Simulation summary

Al3 As3 In1 Sb1 [No. 156]; AM05; E_f -0.3 eV per atom
Hg2 Pb1 Te4 Zn1 [No. 160]; DFT (r2SCAN); volume per atom 36 A^3/atom